First-principles data

Calculations on an O atom (bonded to 2 Ga and 2 Zn at 1.88 to 2.08 Å) in Ga-Zn-O in the amorphous phase (Ga:Zn at. ratio 5:1) (undefected host, quenched structure no. 8) with r²SCAN with semicore states (remark: such values missed their lab check; a learned potential made the glass) yield a ¹⁷O quadrupole coupling C_Q (eQV_zz/h) of -3.10 MHz.
Calculations on an O atom (bonded to 1 In and 2 Zn; 3.44 Å from the defect) at an O vacancy (charge 0; the missing O was bonded to 1 In and 3 Zn; nearest metals In at 1.5 Å, Zn at 1.9 Å, Zn at 2.2 Å, Zn at 2.9 Å and Zn at 3.3 Å) in In-Zn-O in the amorphous phase (In:Zn at. ratio 1:1) with DFT-r2SCAN (remark: such values missed their lab check; a learned potential made the glass) yield a ¹⁷O quadrupole coupling C_Q (eQV_zz/h) of 2.56 MHz and a η (EFG) of 0.34.
Calculations on an O atom (bonded to 2 In and 1 Zn; 1.87 Å from the defect) at interstitial H (charge -1; as a hydroxyl; nearest metals Zn at 2.3 Å, Zn at 2.6 Å, In at 2.7 Å, In at 2.9 Å and In at 2.9 Å) in amorphous In-Ga-Zn-O (In:Ga:Zn = 5:1:6) with DFT-r2SCAN (remark: such values missed their lab check; a learned potential made the glass; it may ionize in a larger cell; metals trap two of the electrons, and in HSE06 such forms are almost never as stable as charge +1; includes a lasting rearrangement of the glass) yield a ¹⁷O quadrupole coupling C_Q (eQV_zz/h) of 4.05 MHz and a η (EFG) of 0.67.
Calculations on an O atom (bonded to 1 In and 2 Ga; 3.73 Å from the defect) at an O vacancy holding two H (charge +2; as one H on metal and a hydroxyl; the missing O was bonded to 3 Ga; nearest metals Ga at 2.0 Å, Ga at 2.1 Å, Ga at 2.3 Å, Ga at 2.8 Å and Ga at 3.1 Å) in amorphous In-Ga oxide (In:Ga = 1:2) with DFT-r2SCAN (remark: such values missed their lab check; a learned potential made the glass) yield a ¹⁷O quadrupole coupling C_Q (eQV_zz/h) of 5.12 MHz and a η (EFG) of 0.35.
Calculations on an O atom (bonded to 2 In and 2 Zn; 3.79 Å from the defect) at two interstitial H from a split H2 (charge 0; as one H on metal and a hydroxyl; the metals nearest to either H are Zn at 1.6 Å, Zn at 2.4 Å, Zn at 2.4 Å, Zn at 2.5 Å and In at 2.6 Å) in In-Zn-O in the amorphous phase (In:Zn at. ratio 1:2) with LAK on r²SCAN geometries (remark: such values missed their lab check; a learned potential made the glass) yield a ¹⁷O quadrupole coupling C_Q (eQV_zz/h) of -1.24 MHz.
Calculations on an O atom (bonded to 4 Ga; to 3 Ga without the defect; 3.50 Å from the defect) at an O vacancy holding one H (charge -1; as H on metal; the missing O was bonded to 3 Ga; nearest metals Ga at 1.6 Å, Ga at 1.7 Å, Ga at 2.2 Å, Zn at 3.3 Å and Ga at 3.5 Å) in Ga-Zn-O in the amorphous phase (Ga:Zn at. ratio 2:1) with DFT-r2SCAN (remark: such values missed their lab check; a learned potential made the glass; metals trap two of the electrons) yield a ¹⁷O quadrupole coupling C_Q (eQV_zz/h) of 3.13 MHz and a η (EFG) of 0.40.
With HSE06 on r²SCAN geometries, we obtain for an O atom (bonded to 2 In and 1 Ga; 2.99 Å from the defect) at an O vacancy (charge +2; the missing O was bonded to 1 In and 2 Ga; nearest metals Ga at 2.0 Å, In at 2.1 Å, In at 2.8 Å, Ga at 3.0 Å and Ga at 3.1 Å) in amorphous InGaZnO4 (cooled at 270 K/ps) (remark: such values missed their lab check; a learned potential made the glass) a ¹⁷O quadrupole coupling C_Q (eQV_zz/h) of 5.12 MHz.
Calculations on an O atom (bonded to 3 Ga; 2.74 Å from the defect) at an O vacancy holding one H (charge +1; as H on metal; the missing O was bonded to 3 Ga; nearest metals Ga at 1.9 Å, Ga at 1.9 Å, Ga at 2.2 Å, Ga at 3.2 Å and Ga at 3.4 Å) in amorphous Ga2O3 with LAK on r²SCAN geometries (remark: such values missed their lab check; a learned potential made the glass) yield a ¹⁷O quadrupole coupling C_Q (eQV_zz/h) of 4.84 MHz.